According to a collision-limit estimate on PBE0-D3(BJ), the gas-phase reaction AlMe2(NEtMe) → AlMe(NEtMe) + Me (remark: not checked against measurements) has a common logarithm of an upper bound on the high-pressure-limit rate constant in s⁻¹ at 200 °C of -18.9, a common logarithm of an upper bound on the high-pressure-limit rate constant in s⁻¹ at 300 °C of -12.4 and a common logarithm of an upper bound on the high-pressure-limit rate constant in s⁻¹ at 400 °C of -7.9.
According to LAK on r2SCAN geometries, an In atom (bonded to 5 O and 1 H; to 6 O without the defect; 1.99 Å from the defect) at an O vacancy holding one H (charge -1; as H on metal; the missing O was bonded to 2 In and 2 Zn; nearest metals Zn at 2.1 Å, In at 2.2 Å, In at 2.3 Å, Zn at 2.3 Å and Ga at 3.4 Å) in low-density a-InGaZnO₄ (ρ = 5.24 g/cm³) (remark: such values missed their lab check, which had only other elements; a learned potential made the glass; it may ionize in a larger cell; metals trap two of the electrons, and in HSE06 such forms are almost never as stable as charge +1) has a QCC C_Q for In-115 of -169 MHz.
At the r²SCAN level, an O atom (bonded to 1 Ga and 2 Zn; 2.43 Å from the defect) at an O vacancy holding one H (charge -1; as H on metal; the missing O was bonded to 1 In, 2 Ga and 1 Zn; nearest metals Ga at 1.6 Å, In at 1.8 Å, Ga at 2.1 Å, Zn at 2.6 Å and Zn at 3.6 Å) in a-InGaZnO (In:Ga:Zn = 1:2:1) (remark: not checked against measurements; a learned potential made the glass; metals trap two of the electrons, and in HSE06 such forms are almost never as stable as charge +1; without the cell's charged background, about 0.2 eV higher per unit of positive charge; with the core hole its sign may differ) shows an O 1s BE shift (initial state only) vs. mean O BE of the defect-free film of -0.42 eV and a change in the atom's initial-state O 1s binding energy on introducing the defect of -0.05 eV.
According to r2SCAN+rVV10//rev-vdW-DF2, HCl adsorbed on Ir(111) already carrying 6.8 Cl adatoms per square nanometre (in-plane cell area 1.03 nm²) (remark: the same calculation in rev-vdW-DF2 missed its lab check on clean surfaces; an adsorbed state may be short-lived) has an E_ads (negative if bound) of -0.35 eV.
At the transition-state theory with Eckart tunneling on PW6B95-D3(BJ)//ωB97X-D3(BJ) level, the homogeneous gas reaction in which WOCl₄ and Al(C₂H₅)₃ swap ligands to yield WO(C₂H₅)Cl₃ and Al(C₂H₅)₂Cl (remark: not checked against measurements; overstated, as the saddle lies below the reactants) shows a log₁₀ of the rate coefficient in cm³ molecule⁻¹ s⁻¹ at 100 °C in the high-pressure limit of -12.5, a log₁₀ of the rate coefficient in cm³ molecule⁻¹ s⁻¹ at 200 °C in the high-pressure limit of -13.3, a log₁₀ of the rate coefficient in cm³ molecule⁻¹ s⁻¹ at 300 °C in the high-pressure limit of -13.7 and a log₁₀ of the rate coefficient in cm³ molecule⁻¹ s⁻¹ at 400 °C in the high-pressure limit of -14.0.
According to transition-state theory on ωB97M-V//r2SCAN+rVV10, the reaction SiH3Cl(g) → SiH2Cl* + H* (dissociative adsorption) at the two atoms of one dimer (bare Ge and bare Ge) on hydrogen-passivated (2×1) reconstruction of the silicon (001) surface, outside the reaction site (A = 2.36 nm² per surface cell) (remark: r2SCAN+rVV10 missed its lab check on barriers) has a lg(r/s⁻¹) per free surface site, gas → TS, 1 Torr, 400 °C of 0.8, a lg(r/s⁻¹) per free surface site, gas → TS, 1 Torr, 600 °C of 1.1, a lg(r/s⁻¹) per free surface site, gas → TS, 1 Torr, 800 °C of 1.4, a lg(r/s⁻¹) per free surface site, gas → TS, 1 Torr, 1000 °C of 1.5, a log10 k_ads→TS (k in s⁻¹) at 400 °C of 8.5 and a log10 k_ads→TS (k in s⁻¹) at 600 °C of 9.4.
According to HSE06 on r2SCAN geometries, an O atom (bonded to 1 In, 2 Ga and 1 Zn; 2.45 Å from the defect) at interstitial H (charge +1; as a hydroxyl; nearest metals Zn at 2.4 Å, Zn at 2.5 Å, In at 2.6 Å, Ga at 2.6 Å and In at 2.7 Å) in a-InGaZnO (In:Ga:Zn = 1:3:2) (remark: such values missed their lab check; a learned potential made the glass) has an electric quadrupole coupling constant C_Q of the O-17 nucleus of -1.29 MHz.
According to HSE06 on r2SCAN+rVV10 geometries, Ce-doped tetragonal Hf₀.₅Zr₀.₅O₂ (P42/nmc) with 6.25% of the cation sites substituted (lattice-matched to the polar phase's (111) plane under 0% biaxial strain, own minimum-energy orientation, cation disorder from a single Hf₁₅Zr₁₅Ce₂O₆₄ SQS) (remark: not checked against measurements) has a theoretical electronic band gap (counting any defect levels) of 4.3 eV.
At the optB88-vdW//rev-vdW-DF2 level, F5 Rh1 in P2₁/c (remark: not checked against measurements; open d shells are described poorly without a U) shows a formation energy from the elements of -1.5 eV atom⁻¹.
According to scalar-relativistic Hartree-Fock, an isolated neutral V–Au atom pair (lowest state found, E(AB) − E(A) − E(B)) (remark: not checked against measurements) has an interaction energy ΔE_int at 2.2 Å of -0.116 eV.
According to r2SCAN + T-matrix and Boltzmann transport, Pb on Mg's site in MgO in Fm-3m (neutral, 1e20 defects/cm³, 300 K, relaxation-time approximation) (remark: this method missed its lab check) has a vibrational frequency below which modes carry 50% of the phonon heat flux of 6.8 THz and a phonon mean free path at 50% cumulative thermal conductivity of 20 nm.
At the ωB97M(2)//PBE0-D3(BJ) level, the gas-phase reaction Ru(CO)4(OH2) → Ru(CO)3(OH2) + CO (remark: this method missed its lab check) shows a bond dissociation enthalpy (BDE) at 298 K of 103.4 kJ/mol.
According to ωB97M-V//ωB97X-D3(BJ), gaseous WCl(NH2) (name: amidochlorotungsten) (remark: a ground state's spin is unsure) has a W 5d contribution to the hole orbital after ionisation without geometry relaxation of 78 %, a Cl 3p contribution to the hole orbital after ionisation without geometry relaxation of 16 % and an RMS radius of the vertically ionized orbital of 1.5 angstrom.
At the LAK on r2SCAN geometries level, an O atom (bonded to 1 In and 2 Ga; 3.20 Å from the defect) at an O vacancy holding one H (charge +1; as H on metal; the missing O was bonded to 2 In and 1 Ga; nearest metals Ga at 1.7 Å, In at 2.1 Å, In at 3.3 Å, In at 3.5 Å and Ga at 3.6 Å) in a-InGaZnO (In:Ga:Zn = 2:3:1) (remark: such values missed their lab check; a learned potential made the glass) shows an electric quadrupole coupling constant C_Q of the O-17 nucleus of 5.96 MHz.
At the RPA@PBEsol//r2SCAN+rVV10 level, GaMe3 adsorbed on bare monoclinic HfO2(-111) (non-dissociative adsorption, θ = 0.76 nm⁻²) (remark: not checked against measurements) shows an adsorption energy E_ads (negative = exothermic) of -1.35 eV.
At the PBE0-D3(BJ)//ωB97X-D3(BJ) level, dissociative electron attachment to gas-phase CFCl₂Br yielding CFClBr⁻ + Cl (remark: not checked against measurements) shows a thermodynamic threshold (T = 0 K) of 1.07 eV.
At the LDA on r2SCAN+rVV10 geometries level, a free-standing (001) film of 2 cation layers cut from tetragonal (P42/nmc) Hf0.5Zr0.5O2 (indexed on a 3.6 × 3.6 × 5.2 Å cell, Hf and Zr in alternate planes, in-plane lattice relaxed, with areas as cut, bare, held to its symmetry) (remark: not checked against measurements; keeps its phase only while its symmetry is held) shows a γ_surf (mean of both faces) of 1.0 J/m², a ΔE_tot w.r.t. the bulk P21/c phase of 857.5 meV per cation and a magnitude of the vacuum potential step across the slab of 0.00 eV.
According to r²SCAN, the (C_Si–Hᵢ) defect complex in beta-Si₃N₄ (defect charge of -3) (remark: such values missed their lab check; the frozen core may make Si's shifts 10 to 20% too large) has an initial-state Si 2p core-level shift ΔE_B with respect to the perfect crystal for the atom at 2.2 Å from the defect centre of -2.05 eV, a Si 2p binding energy shift from the defect-free crystal in the initial-state approximation, for one atom 2.9 Å from the defect centre (lower value of 2 site types at this distance) of -1.54 eV, an initial-state Si 2p core-level binding energy shift relative to the pristine crystal for an atom 2.9 Å from the defect center (higher value of 2 inequivalent site types at that distance) of -1.21 eV, an initial-state Si 2p core-level shift ΔE_B with respect to the perfect crystal for the atom at 3.0 Å from the defect centre of -1.35 eV, an initial-state Si 2p core-level shift ΔE_B with respect to the perfect crystal for the atom at 3.1 Å from the defect centre of -2.12 eV and an initial-state Si 2p core-level shift ΔE_B with respect to the perfect crystal for the atom at 3.2 Å from the defect centre of -2.20 eV.
According to r2SCAN+rVV10, Al_3 cluster on monolayer WS₂ (most stable structure located, not reacted with the substrate) (remark: this method missed its lab check) has an E_b/n relative to isolated adatoms (positive = attractive) of 0.68 eV, a single-atom removal energy, referenced to an isolated adatom on the surface of 1.31 eV, an E_form per atom (vs. bulk metal) of 1.96 eV and a cohesive energy per atom of the adsorbed cluster, including its bonding to the surface, vs. free atoms (positive = bound) of 1.78 eV.
According to HSE06, the Cd_Ga defect in wurtzite GaN in P6₃mc (spin state with total moment 1 μB for defect charge 0 and 0 μB for defect charge -1) (remark: such values missed their lab check) has an effective vibrational energy ħΩ of the charge 0 state along the 0/-1 configuration coordinate of 31 meV, a Franck–Condon energy E_FC in final charge state -1, from the ground-state geometry of initial charge state 0 of 0.43 eV, an electron–phonon coupling strength (Huang–Rhys factor) in charge state -1, from the geometry of charge state 0 of 8.9, an effective vibrational energy ħΩ of the charge -1 state along the 0/-1 configuration coordinate of 39 meV and an emission linewidth at 0 K for electron capture by the 0 charge state of 0.38 eV.
At the r²SCAN level, an O atom (bonded to 2 Ga and 1 Zn; 3.40 Å from the defect) at interstitial H (charge -1; as H on metal; nearest metals Zn at 1.8 Å, In at 1.9 Å, In at 2.8 Å, Zn at 3.1 Å and Ga at 3.3 Å) in amorphous In-Ga-Zn oxide (In:Ga:Zn = 3:1:2) (remark: such values missed their lab check; a learned potential made the glass; usually not the lowest form at this charge) shows an electric quadrupole coupling constant C_Q of the O-17 nucleus of 5.27 MHz and an electric field gradient asymmetry parameter of 0.16.
At the r2SCAN-D4//PBE0-D3(BJ) level, the gas-phase reaction Mg(NEt2)2 → MgH(NEt2) + EtN=CHMe (remark: not checked against measurements) shows an enthalpy of reaction at 298 K of 133.3 kJ/mol.
According to r2SCAN+rVV10, an MFM capacitor at V = 0 (film: Pca21 Hf₀.₅Zr₀.₅O₂ (001), both electrodes: Rh (110)) (8 cation planes thick, ordered alloy, fcc Rh strained to fit the film, abrupt single-domain model, polarization counted from cubic fluorite, at the interface that the polarization points toward) (remark: not checked against measurements) has a d_int (last cation plane of the film to first plane of the electrode) of 2.26 angstrom, a first-layer buckling of the electrode of 0.19 angstrom, an electrode Bader charge (half nearest the interface) of -1.68 e/nm², an average atoms-in-molecules (AIM) charge q(O) of the film's outermost oxygen of -1.22 e and a signed distance from the film's outermost cation plane to its outermost oxygen atom (outward positive) of 0.42 angstrom.
At the r2SCAN with spin–orbit coupling level, TaIrSi in Pnma (r2SCAN structure, axes b < a < c) shows a specific Sharvin conductance, (001) plane of 0.111 ×10¹⁵ S/m², a specific Sharvin conductance, (100) plane of 0.142 ×10¹⁵ S/m², a specific Sharvin conductance, (010) plane of 0.165 ×10¹⁵ S/m², a specific Sharvin conductance, (110) plane of 0.158 ×10¹⁵ S/m², a specific Sharvin conductance, (101) plane of 0.132 ×10¹⁵ S/m² and a specific Sharvin conductance, (011) plane of 0.158 ×10¹⁵ S/m².